Simulation summary

Cd2O(OH)2 [P-3m1] was studied in DD-RSH-CAM with spin-orbit coupling, where its theoretical band gap E$_g$ equals 3.53 eV. monoclinic SnTl$_2$Br$_2$F$_4$ [C2/m] was studied in DD-RSH-CAM with spin-orbit coupling, where its theoretical DD-RSH-CAM direct–fundamental gap difference E$_g$,dir − E$_g$ equals 0.15 eV. Cs2RbYCl6 [Fm-3m] was studied in r²SCAN+rVV10, where its cell volume per atom equals 36.2 Å³ per atom. Within r2SCAN meta-GGA, cubic perovskite OsBaO$_3$ is found to have an energy width ΔE of the transparent range above the lowest plasmon resonance of 1.80 eV, a bandwidth of hyperbolic dispersion of 0.58 eV, a CIELAB chroma of 28, a perceptual lightness L* of 53, an a* (redness/greenness) of 13 and a b* component in CIE L*a*b* color space of 25. Within r2SCAN meta-GGA, MnThSe3 [Cmcm] is found to have an electron effective mass m* of 1.14 m_0. Within GGA-PBEsol, cubic Cd$_2$MgY [Fm$\bar{3}$m] is found to have a cell volume per atom of 22.3 Å³ per atom. RbPt4Ge3 [P4/mmm] was studied in r2SCAN meta-GGA, where its phonon-limited resistivity at 300 K along the most conductive direction (r2SCAN) equals 23.81 μΩ cm, its ratio of the largest to the smallest principal resistivity calculated with r2SCAN equals 2.45, its r2SCAN electron-phonon resistivity at 77 K in the Ziman approximation equals 6.04 μΩ cm, its phonon-limited (1/ρ)(dρ/dT) at T = 300 K from r2SCAN equals 0.35 % per K, its electron momentum relaxation time at 300 K (Drude model) equals 11.6 fs and its plasma energy ħω_p (r2SCAN) equals 3.77 eV. TaOBr2 [Pmmn] (temperature: 300) was studied in r²SCAN+rVV10, where its largest principal value of the lattice thermal conductivity tensor at 300 K from r²SCAN with van der Waals interactions equals 12.7 W/(m·K), its isotopically pure average lattice thermal conductivity at 300 K (r2SCAN, BTE) equals 8.10 W/(m·K), its proportion of heat-carrying phonon scattering due to four-phonon interactions in an r2SCAN BTE calculation at 300 K equals 12 %, its phonon MFP at 50% of cumulative κ$_L$ at 300 K from the Boltzmann transport equation with r2SCAN equals 22.9 nm, its κ$_L$ along a at 300 K (BTE, r2SCAN) equals 0.64 W/(m·K) and its b-axis lattice thermal conductivity at 300 K from the Boltzmann transport equation with r2SCAN equals 12.73 W/(m·K). Within GGA-PBEsol, cubic BiAgMg [F$\bar{4}$3m] is found to have a twice the first moment of the Eliashberg function α²F(ω) of 32 meV² and a logarithmic average phonon frequency ω$_{log}$ of 7.3 meV. rhombohedral Sn$_2$PbBaO$_6$ [R3] was studied in HSE06 hybrid DFT, where its formation energy per atom equals -1.80 eV/atom. Within rev-vdW-DF2, BiMgI2 [R-3m] is found to have a theoretical band gap E$_g$ of 0.50 eV. cubic AlBa$_2$SbO$_6$ [Fm$\bar{3}$m] was studied in a calculation of effective masses (r²SCAN on HSE06's structure, without spin-orbit coupling), where its lowest hole effective mass in any crystal direction equals 1.80 m_0, its maximum eigenvalue of the hole effective-mass tensor equals 1.80 m_0, its energy separation to the next band at the valence band maximum equals 0.00 eV, its minimum energy separation to the next conduction band for states near the CBM equals 3.31 eV, its smallest energy separation to the next band among states near the valence band maximum equals 0.00 eV and its absolute CBM offset between spin channels equals 0.00 eV. Within BEEF-vdW, cubic MoBa$_3$O$_6$ [Fm$\bar{3}$m] is found to have a mass density of 5.63 g/cm3. rhombohedral LiNbCl$_6$ (lithium hexachloroniobate) [R$\bar{3}$] (temperature: 600, doping: 21) was studied in r2SCAN meta-GGA, where its conductivity effective mass m*$_c$ at 600 K for an electron concentration of 10²¹ cm⁻³ equals 4.78 m_0, its N$_v$*K* (n-type, n = 10²¹ cm⁻³, T = 600 K) equals 0.7, its best-axis power factor S²σ at optimal electron doping at 600 K for a relaxation time of 10 fs equals 19.6 μW/(cm K²), its hole transport effective mass at 600 K and a carrier density of 10²¹ cm⁻³ equals 5.59 m_0, its N$_v$*K* (p = 10²¹ cm⁻³, T = 600 K) equals 1.0 and its best-axis power factor S²σ at optimal hole doping at 600 K for a relaxation time of 10 fs equals 29.7 μW/(cm K²). Within r2SCAN meta-GGA, orthorhombic PdSrNaH$_3$ [Imm2] is found to have a formation energy per atom of -0.37 eV/atom. Within HSE06 hybrid DFT, tetragonal VCu$_2$LiO$_4$ [I$\bar{4}$] is found to have a theoretical band gap E$_g$ of 2.24 eV.